Calculated properties

At the r²SCAN ΔSCF level, Br on O's site in alpha-Al2O3 (space group R-3c) (charge +1, atom: Al with 5 O at 1.75 to 2.10 Å and 1 Br at 2.31 Å, 2.3 Å from the defect) (remark: such values missed their lab check, which had only other elements) shows a change in aluminum 2p binding energy from its perfect-crystal value of 0.59 eV, an initial-state Al 2p binding-energy shift with respect to the pristine crystal of 0.73 eV and a final-state contribution to the Al 2p core-level shift relative to the perfect crystal of -0.14 eV. According to HSE06 ΔSCF on r²SCAN geometries, Sc on Al's site in wurtzite AlN (space group P63mc) (charge 0, atom: Al with 4 N at 1.89 to 1.93 Å, 4.9 Å from the defect) (remark: such values missed their lab check, which had only other elements) has a change in aluminum 2p binding energy from its perfect-crystal value of 0.16 eV.